Simulation summary

Formula; System; Theory; Remark; Initial-state O 1s binding energy relative to the average for oxygen in the defect-free film [eV]; Defect-induced initial-state shift in the O 1s binding energy of the same atom [eV]
amorphous oxide with a metal composition of In:Ga:Zn = 1:1:4; "O atom (bonded to 1 Ga and 2 Zn; 3.04 Å from the defect) at an O vacancy (charge +2; the missing O was bonded to 1 In and 2 Zn; nearest metals Zn at 1.9 Å, Zn at 2.2 Å, Zn at 2.6 Å, In at 3.0 Å and In at 3.4 Å)"; DFT-r2SCAN; "not checked against measurements; a learned potential made the glass; without the cell's charged background, about 0.2 eV higher per unit of positive charge; with the core hole its sign may differ"; -0.62; -0.14
amorphous In-Ga-Zn oxide (In:Ga:Zn = 4:1:1); "O atom (bonded to 2 In, 1 Ga and 1 Zn; 3.74 Å from the defect) at interstitial H (charge +1; as a hydroxyl; nearest metals In at 2.4 Å, In at 2.6 Å, In at 2.7 Å, Ga at 2.8 Å and Ga at 2.8 Å)"; DFT-r2SCAN; "not checked against measurements; a learned potential made the glass; includes a lasting rearrangement of the glass; without the cell's charged background, about 0.2 eV higher per unit of positive charge; with the core hole its sign may differ"; 0.27; -0.07
amorphous oxide with a metal composition of In:Ga:Zn = 3:2:1; "O atom (bonded to 3 In and 1 Ga; 3.30 Å from the defect) at an O vacancy with two H 2.1 and 4.1 Å away (charge +2; as one H on metal and a hydroxyl; the missing O was bonded to 1 In and 2 Ga; the metals nearest to the vacant site are Ga at 2.4 Å, In at 2.5 Å, Ga at 2.6 Å, In at 3.2 Å and In at 3.3 Å)"; DFT-r2SCAN; "not checked against measurements; a learned potential made the glass; without the cell's charged background, about 0.2 eV higher per unit of positive charge; with the core hole its sign may differ"; 0.85; 0.27
amorphous oxide with a metal composition of In:Ga:Zn = 2:1:1; "O atom (of a hydroxyl; neighbours In at 2.18 Å (which has 5 O), In at 2.30 Å (6 O), In at 2.31 Å (5 O); H at 0.973 Å; 0.97 Å from the defect) at an O vacancy holding two H (charge +2; as one H on metal and a hydroxyl; the missing O was bonded to 1 In, 2 Ga and 1 Zn; nearest metals Ga at 1.7 Å, Zn at 2.0 Å, In at 2.2 Å, Ga at 2.9 Å and In at 3.8 Å)"; DFT-r2SCAN; "not checked against measurements; a learned potential made the glass; without the cell's charged background, about 0.2 eV higher per unit of positive charge; with the core hole its sign may differ"; 0.97; 0.85
amorphous indium gallium oxide with an atomic In:Ga ratio of 1:1; "O atom (bonded to 2 In and 2 Ga; to 2 In and 1 Ga without the defect; 3.42 Å from the defect) at an O vacancy holding two H (charge 0; as two H on metals; the missing O was bonded to 3 Ga; nearest metals Ga at 1.6 Å, Ga at 2.1 Å, Ga at 2.4 Å, In at 3.3 Å and Ga at 3.4 Å)"; DFT-r2SCAN; "not checked against measurements; a learned potential made the glass; includes a lasting rearrangement of the glass; with the core hole its sign may differ"; -0.14; 0.17
amorphous gallium zinc oxide with an atomic Ga:Zn ratio of 1:2; "O atom (bonded to 2 Ga and 1 Zn; 3.24 Å from the defect) at an O vacancy holding two H (charge 0; as two H on metals; the missing O was bonded to 1 Ga and 3 Zn; nearest metals Ga at 1.8 Å, Zn at 2.1 Å, Zn at 2.2 Å, Zn at 3.1 Å and Zn at 3.2 Å)"; DFT-r2SCAN; "not checked against measurements; a learned potential made the glass; includes a lasting rearrangement of the glass; with the core hole its sign may differ"; 0.28; 0.31
amorphous In-Zn oxide (In:Zn = 2:1); "O atom (of a hydroxyl; neighbours In at 2.25 Å (which has 6 O), In at 2.29 Å (6 O), In at 2.30 Å (6 O); H at 0.983 Å; 0.98 Å from the defect) at interstitial H (charge +1; as a hydroxyl; nearest metals Zn at 2.4 Å, In at 2.5 Å, In at 2.6 Å, In at 2.7 Å and Zn at 2.8 Å)"; DFT-r2SCAN; "not checked against measurements; a learned potential made the glass; without the cell's charged background, about 0.2 eV higher per unit of positive charge; with the core hole its sign may differ"; 1.07; 1.80
amorphous indium gallium oxide with an atomic In:Ga ratio of 2:1; "O atom (bonded to 4 In; 3.77 Å from the defect) (the higher in shift of 2 such) at an O vacancy with one H 4.3 Å away (charge -1; as H on metal; the missing O was bonded to 2 In and 1 Ga; the metals nearest to the vacant site are In at 1.8 Å, In at 2.0 Å, In at 2.2 Å, In at 2.3 Å and In at 3.8 Å)"; DFT-r2SCAN; "not checked against measurements; a learned potential made the glass; it may ionize in a larger cell; metals trap two of the electrons, and in HSE06 such forms are almost never as stable as charge +1; without the cell's charged background, about 0.2 eV higher per unit of positive charge; with the core hole its sign may differ"; 0.07; -0.09
amorphous gallium zinc oxide with an atomic Ga:Zn ratio of 2:1; "O atom (bonded to 3 Ga; 3.36 Å from the defect) at an O vacancy (charge +2; the missing O was bonded to 2 Ga and 1 Zn; nearest metals Zn at 1.9 Å, Ga at 1.9 Å, Ga at 3.0 Å, Zn at 3.3 Å and Ga at 3.5 Å)"; DFT-r2SCAN; "not checked against measurements; a learned potential made the glass; without the cell's charged background, about 0.2 eV higher per unit of positive charge; with the core hole its sign may differ"; -0.07; -0.04
amorphous In-Ga oxide (In:Ga = 1:5); "O atom (bonded to 1 In and 2 Ga; 3.74 Å from the defect) at interstitial H (charge +1; as a hydroxyl; nearest metals Ga at 2.4 Å, Ga at 2.5 Å, Ga at 2.6 Å, In at 2.8 Å and Ga at 2.8 Å)"; DFT-r2SCAN; "not checked against measurements; a learned potential made the glass; without the cell's charged background, about 0.2 eV higher per unit of positive charge; with the core hole its sign may differ"; 0.14; 0.19
InGaZnO4 quenched into the amorphous state at 3 K ps⁻¹; "O atom (of a hydroxyl; neighbours Ga at 1.91 Å (which has 4 O), Ga at 1.93 Å (4 O); H at 0.980 Å; 0.98 Å from the defect) at interstitial H (charge -1; as a hydroxyl; nearest metals Ga at 2.4 Å, Ga at 2.4 Å, Zn at 2.6 Å, Ga at 3.2 Å and Ga at 3.3 Å)"; DFT-r2SCAN; "not checked against measurements; a learned potential made the glass; it may ionize in a larger cell; metals trap two of the electrons, and in HSE06 such forms are almost never as stable as charge +1; without the cell's charged background, about 0.2 eV higher per unit of positive charge; with the core hole its sign may differ"; 1.35; 0.88
amorphous indium gallium oxide with an atomic In:Ga ratio of 3:1; "O atom (bonded to 3 In; 2.93 Å from the defect) at an O vacancy (charge +2; the missing O was bonded to 3 In; nearest metals In at 2.4 Å, In at 2.6 Å, In at 2.8 Å, In at 2.8 Å and Ga at 2.9 Å)"; DFT-r2SCAN; "not checked against measurements; a learned potential made the glass; without the cell's charged background, about 0.2 eV higher per unit of positive charge; with the core hole its sign may differ"; 0.11; -0.02